formula  space group  system  functional  calculated bandgap [eV]
NiAs-type STi  -  +0.8% uniaxial deformation along [0001]  GGA-PBE  0.00
CSi$_{5}$Sn$_{2}$  Cmm2  -  GGA-PBE  0.00
GeMg$_{2}$O$_{6}$Ti  P4/mmm  keeping the Mg$_{2}$ZrTiO$_{6}$ lattice  GGA-PBEsol  0.72
CuH2  P42/mnm  -  WC  0.00